1. beta-Si3N4 (space group P63/m), C on N's site next to a vacancy of N, charge +1, spin 1/2, on the N site with 3 Si at a mean 1.74 Å and the N site with 3 Si at a mean 1.74 Å, about C1 symmetry, nucleus: N with 3 Si at 1.73 to 1.74 Å, 2.89 Å from the atom with the most spin: r2SCAN on HSE06 geometries (remark: this charge is never the stable one) ¹⁴N nuclear quadrupole coupling constant -2.20 MHz, N↑ − N↓ in the atom's Voronoi cell 0.022 electrons